With PBEsol ΔSCF on r2SCAN geometries, we obtain for O(P)–O(P) in zinc-blende GaP in F-43m, cubic (charge +2, atom: P with 4 Ga at 2.35 to 2.43 Å, 3.7 Å from the defect) (remark: such values missed their lab check, which had only other elements; one k-point can split like atoms by about 0.3 eV) a P 2p core-electron binding energy shift (ΔCEBE) relative to the pristine lattice of 0.56 eV.